When a (100)-oriented TiMnSb surface [P4/nmm] (slab thickness = 6.1 Å) is calculated with r2SCAN (remark: doubtful: it includes the strain energy of another functional's geometry), the surface energy is 1.23 J/m². When the (11-20) surface of Ti4ZnGeC2 [P-6m2] (4.6 Å film) is calculated with PET-MAD-S 1.6 (machine-learned potential), the surface energy is 2.48 J/m². We ran WC on the (100) surface of SrRhGa3 [I4mm] (13.0 Å film) (remark: doubtful: it includes the strain energy of another functional's geometry) and found that its surface energy is 1.03 J/m². We ran PBEsol on a (010)-oriented Pb₄SnSe₂Te₃ surface [Imm2] (slab thickness = 6.3 Å) and found that its surface energy is 0.17 J/m². We ran HSE06 on a (111)-oriented UGe₃ surface [Pm3̄m] (slab thickness = 9.6 Å) (remark: doubtful: it includes the strain energy of another functional's geometry) and found that its surface energy is 1.21 J/m². When a (110)-oriented ZrAlMoN₃ surface [I4mm] (slab thickness = 4.3 Å) is calculated with PET-OMAD-S (machine-learned potential), the surface energy is 1.19 J/m². When the (100) surface of PtPd2Ag6 [C2/m] (12.7 Å film) is calculated with EAM (force field), the surface energy is 1.32 J/m². When a (112̄0)-oriented MgCdSSe surface [P3m1] (slab thickness = 8.3 Å) is calculated with LDA (remark: doubtful: it includes the strain energy of another functional's geometry), the surface energy is 0.55 J/m². We ran PBEsol on a (101̄0)-oriented Ru₅Co surface [R32] (slab thickness = 4.0 Å) and found that its surface energy is 3.50 J/m². When a (001)-oriented PtCu₆ surface [I4/mmm] (slab thickness = 11.4 Å) is calculated with MEAM (force field), the surface energy is 1.33 J/m². When a (100)-oriented YScAs surface [P4/nmm] (slab thickness = 6.1 Å) is calculated with HSE06 (remark: doubtful: it includes the strain energy of another functional's geometry), the surface energy is 1.24 J/m². We ran MACE-MPA-0 (machine-learned potential) on a (100)-oriented MgCoGe surface [P4/nmm] (slab thickness = 13.4 Å) and found that its surface energy is 1.20 J/m². When the (100) surface of Cu2HfS3 [P21/m] (12.1 Å film) is calculated with PBEsol, the surface energy is 0.34 J/m². We ran WC on the (110) surface of MnFe3PtNi3 [P4mm] (5.5 Å film) (remark: doubtful: it includes the strain energy of another functional's geometry) and found that its surface energy is 2.61 J/m². When a (112̄0)-oriented CaPtAs surface [P6̄m2] (slab thickness = 4.2 Å) is calculated with PET-MAD-S 1.6 (machine-learned potential), the surface energy is 0.96 J/m². When a (100)-oriented YFeB surface [P4/nmm] (slab thickness = 8.8 Å) is calculated with rev-vdW-DF2 (remark: doubtful: it includes the strain energy of another functional's geometry), the surface energy is 2.11 J/m². We ran PBEsol on the (100) surface of Sn5SSe4 [C2/m] (18.1 Å film) (remark: doubtful: the cells may differ in a second way, such as a distortion that only some of them made, so their differences needn't come from the stated change) and found that its surface energy is 0.33 J/m². When a (100)-oriented MgRh₂Zn₂ surface [P4/mbm] (slab thickness = 13.8 Å) is calculated with MS-PBEl (remark: doubtful: it includes the strain energy of another functional's geometry), the surface energy is 1.57 J/m². We ran HSE03 on the (110) surface of Sc3CP [Cmcm] (10.0 Å film) (remark: doubtful: it includes the strain energy of another functional's geometry) and found that its surface energy is 1.72 J/m². We ran r²SCAN+SOC on a (100)-oriented LaAgZn₂ surface [Pnma] (slab thickness = 10.5 Å) (remark: doubtful: it includes the strain energy of another functional's geometry) and found that its surface energy is 1.11 J/m². We ran PBEsol on the (010) surface of PdGa3Sn [P21/m] (7.8 Å film) and found that its surface energy is 0.81 J/m². When a (112̄0)-oriented KClF₂ surface [R3̄m] (slab thickness = 13.0 Å) is calculated with SCAN+rVV10 (remark: doubtful: it includes the strain energy of another functional's geometry), the surface energy is 0.21 J/m². We ran LDA on a (001)-oriented RuP₃ surface [P1̄] (slab thickness = 18.1 Å) (remark: doubtful: it includes the strain energy of another functional's geometry) and found that its surface energy is 2.03 J/m². When a (100)-oriented Mg₃Ge₂ surface [P4₃2₁2] (slab thickness = 5.3 Å) is calculated with r2SCAN (remark: doubtful: it includes the strain energy of another functional's geometry), the surface energy is 0.71 J/m². When the (100) surface of WPtNi [I4mm] (4.1 Å film) is calculated with r2SCAN, the surface energy is 2.74 J/m². When a (001)-oriented Pb₄CdS₅ surface [I4/m] (slab thickness = 5.9 Å) is calculated with r2SCAN, the surface energy is 0.16 J/m². We ran r²SCAN+SOC on a (101)-oriented BaMgAu surface [P4/nmm] (slab thickness = 4.0 Å) and found that its surface energy is 0.66 J/m². When a (101̄0)-oriented WCr₂ surface [P6₃/mmc] (slab thickness = 12.4 Å) is calculated with PBEsol, the surface energy is 3.51 J/m². We ran r2SCAN on a (112̄0)-oriented HfZrBiSb surface [P3̄m1] (slab thickness = 10.3 Å) and found that its surface energy is 1.15 J/m². We ran PET-MAD-S 1.6 (machine-learned potential) on the (110) surface of ScHfIr2 [P4/mmm] (4.4 Å film) and found that its surface energy is 1.94 J/m². We ran r2SCAN on the (001) surface of Cu4Al [P21/m] (12.7 Å film) and found that its surface energy is 1.86 J/m². We ran PET-OMat-S (machine-learned potential) on a (110)-oriented Ir₄Rh₅ surface [I4/mmm] (slab thickness = 11.4 Å) and found that its surface energy is 2.80 J/m².